DFT results

Compound & Symmetry & System & Method & Remark & Result \\
\hline
HgGaSbTe & No. 160 & - & r2SCAN+rVV10 & - & theoretical gap between filled and empty levels 0.000 eV \\
Li7AuN2 & Cmmm & - & GGA-PBEsol & - & theoretical gap between filled and empty levels 0.000 eV \\
SrY2Te4 & No. 63 & Bi_{Te} center (next to 4 Y), 1 out of 16 & LDA+SOC & - & theoretical gap between filled and empty levels 0.000 eV \\
YScAlN3 & No. 156 & neutral Vac_{Sc} center (site 1 of 2), cell size N_atoms = 48 & HSE06 hybrid DFT & doubtful: the k-mesh, or the interpolation on it, may be too coarse & theoretical gap between filled and empty levels 0.173 eV \\
tetragonal PbTiO3 & P4mm & Re substituting for Pb, 1 in 8 & HSE06 hybrid DFT & - & theoretical gap between filled and empty levels 1.077 eV; net spin moment of the cell 3 μB; largest spin moment on one atom 1.582 μB \\
ScNi2B & P3212 & Ag substituting for Ni, 1 in 18 & HSE06 hybrid DFT & - & theoretical gap between filled and empty levels 0.000 eV \\
InGa5Sb6 & No. 1 & Zn_{In} center, 1 out of 4 & GGA-PBEsol & - & theoretical gap between filled and empty levels 0.000 eV \\
Rb2PdI6 (rubidium hexaiodopalladate) & No. 87 & neutral Vac_{I} center (5-fold site), cell size N_atoms = 36 & GGA-PBEsol & - & theoretical gap between filled and empty levels 0.142 eV \\
pyrite-type magnesium peroxide & - & Bi_{Mg} center, 1 out of 16 & optB88-vdW & - & theoretical gap between filled and empty levels 1.176 eV \\
In4P2AsSb & No. 25 & Ge_{P} center (site 3 of 3), 1 out of 8 & HSE06 hybrid DFT & - & theoretical gap between filled and empty levels 0.000 eV \\
Hg3HfS2Cl6 & No. 14 & Te_{Cl} center (site 2 of 3), 1 out of 24 & DD-RSH-CAM & - & theoretical gap between filled and empty levels 2.293 eV; net spin moment of the cell 1 μB; largest spin moment on one atom 0.569 μB \\
Mg2GaHg5Te8 & No. 1 & closely spaced dopants & GGA-PBEsol & - & theoretical gap between filled and empty levels 0.000 eV \\
thortveitite (scandium disilicate) & No. 12 & Ru_{Si} center, 1 out of 8 & mBEEF & - & theoretical gap between filled and empty levels 1.583 eV \\
In5Al2Sb7 & No. 1 & neutral Vac_{In} center (site 3 of 3), cell size N_atoms = 42 & HSE06 hybrid DFT & - & theoretical gap between filled and empty levels 0.000 eV \\
MgB7 (magnesium heptaboride) & No. 74 & Ba_{Mg} center (12-fold site), 1 out of 4 & HSE06 hybrid DFT & doubtful: the k-points may have missed a band edge, or a crossing of bands & theoretical gap between filled and empty levels 0.194 eV \\
Cu2HgSnS2Se2 & No. 5 & P_{S} center, 1 out of 8 & r2SCAN meta-GGA & - & theoretical gap between filled and empty levels 0.000 eV \\
scheelite-type CaMoO4 & I41/a & N substituting for O, 12.5% N & B3LYP & - & theoretical gap between filled and empty levels 2.192 eV; net spin moment of the cell 1 μB; largest spin moment on one atom 0.560 μB \\
CdI2-type hafnium disulfide & - & Bi_{S} center, 1 out of 18 & DFT-LDA & - & theoretical gap between filled and empty levels 0.000 eV \\
In2NP & No. 8 & neutral Vac_{In} center (site 5 of 6), cell size N_atoms = 36 & HSE06 hybrid DFT & doubtful: the moment doesn't fit the electron count, so bands are partly filled on this k-mesh & theoretical gap between filled and empty levels 0.000 eV; net spin moment of the cell 2.25 μB; largest spin moment on one atom 0.752 μB \\
Mn3WO6 & R-3 & Ta substituting for W (site 1 of 2), 1 in 4 & M05-2X & not the ground state & theoretical gap between filled and empty levels 0.000 eV; net spin moment of the cell 59 μB; largest spin moment on one atom 4.539 μB \\
Mg3Pb4S3Se4 & No. 160 & Sn_{Pb} center (site 2 of 4), 8.33% Sn doping & GGA-PBEsol & - & theoretical gap between filled and empty levels 0.191 eV \\
W2CrSe4Te2 & No. 156 & neutral Vac_{Se} center (site 3 of 4), cell size N_atoms = 36 & r2SCAN+rVV10 & doubtful: the moment doesn't fit the electron count, so bands are partly filled on this k-mesh & theoretical gap between filled and empty levels 0.000 eV \\
In3Ga2Al2Sb7 & No. 8 & neutral Vac_{In} center (site 2 of 3), cell size N_atoms = 42 & HISS & - & theoretical gap between filled and empty levels 0.000 eV \\
FrBe2BO3F2 & No. 155 & N_{O} center, 1 out of 12 & HSE12 & - & theoretical gap between filled and empty levels 4.383 eV; net spin moment of the cell 1 μB; largest spin moment on one atom 0.497 μB \\